First-principles data

* Si:Mn (Fd-3m, 3.12 at.% substitutional, N_Mn = 1.5×10²¹ cm⁻³), neutral dopants in a periodic supercell, undoped r2SCAN lattice parameters, without SOC: LAK on r2SCAN geometries (remark: not checked against measurements; its carriers are neither clearly free nor bound) magnetic moment per dopant 3 μB, magnetic moment on Mn 3.57 μB, magnetic moment on Mn's neighbors -0.37 μB
* MgZnO2 (Pmc21) with Sb on 12.5% of the Mg sites (2.6×10²¹ cm⁻³), ordered alloy, periodic array of neutral dopants, at the undoped r2SCAN lattice, site symmetry m, no spin-orbit coupling: TASK on r2SCAN geometries (remark: not checked against measurements; the host is distorted throughout the cell; another form is close in energy, and other methods may prefer it) magnetic moment per dopant 1 μB, magnetic moment on Sb 0.43 μB, magnetic moment on Sb's neighbors 0.20 μB
* substitutionally Nb-doped HfS₂ (P-3m1, 2.08% of Hf sites, 3.1×10²⁰ cm⁻³), bulk layered crystal, periodic array of neutral dopants, at the undoped r2SCAN+rVV10 lattice, site symmetry 2/m, no spin-orbit coupling: r2SCAN on r2SCAN+rVV10 geometries (remark: not checked against measurements; another form is close in energy, and other methods may prefer it) magnetic moment per dopant 1 μB, magnetic moment on Nb 0.61 μB, magnetic moment on Nb's neighbors 0.03 μB